Simulation summary

* ordered Ta0.75Nb0.25Rh (I4/mmm): PET-OMat-S (machine-learned potential) energy of formation -0.45 eV/atom
* Ag2BeGeS4 (I-4), +1.12% [110]/[001] shear strain: DFT (r2SCAN) lowest optical phonon at the zone centre (negative if imaginary) 36.81 cm⁻¹, mean electronic relative permittivity 6.452, long-wavelength refractive index (mean over directions) 2.540